DFT results

With DFT (r2SCAN), we obtain for vacant N site near the boundary between non-crystalline Al2O3 and non-crystalline Si3N4 (site in the amorphous Si3N4 film, 3.1 Å off interface 2, CN = 3 (Si)) (remark: one site in one model; not converged with the cell's size; the same calculation in HSE06 missed its lab check) a defect effective U parameter centered on charge state 0 of -0.67 eV.